the Cl-loss channel forming IrCl(OH)⁻ in DEA to gaseous IrCl2(OH) was studied in CCSD(T)//ωB97X-D3(BJ) (remark: not checked against measurements; a ground state's spin is unsure), where its 0 K thermochemical threshold energy equals 0.12 eV.